Computed values

crystal, symmetry, system, method, remark, formation energy E_f [eV]
rhombohedral Ti3PtSe6, R-3, "neutral O(i), relative to the pure elements, supercell of 30 atoms", HSE, doubtful: it includes the strain energy of another functional's geometry, -0.99
triclinic Pb2SnSeTe2, P1, "neutral Pb(Sn) (next to 1 Se and 5 Te), relative to the pure elements, supercell of 24 atoms", GGA-PBEsol, -, -0.15
monoclinic Y4SnPTe2, P2/m, "neutral V(P), relative to the pure elements, supercell of 32 atoms", HSE, doubtful: it includes the strain energy of another functional's geometry, 4.42
trigonal InAl2As3, P3m1, "neutral V(As) (site 3 of 6), relative to the pure elements, supercell of 36 atoms", r²SCAN, -, 4.61
orthorhombic Mo2CrIr5, Amm2, "neutral Cr(Mo) (next to 2 Cr, 8 Ir and 2 Mo), relative to the pure elements, supercell of 32 atoms", GGA-PBEsol, -, 0.25
TaPt9Ga2, P4/mmm, "neutral Ga vacancy, 24-atom cell, from the pure elements", r²SCAN, -, 2.41
Li2CoGeS4, Pc, "neutral Li-on-Ge antisite, 32-atom cell, from the pure elements", GGA-PBEsol, -, 1.33
tetragonal Co3Pt, I4/mmm, "neutral V(Pt), 32-site supercell, μ_Co at the Co-rich limit", HSE, doubtful: it includes the strain energy of another functional's geometry, -0.36